{"formula": "Ca2RuN2", "sg": "C2/m", "xc": "r²SCAN", "resistivity times mean free path along worst axis [×10⁻¹⁶ Ω m²]": 79.6}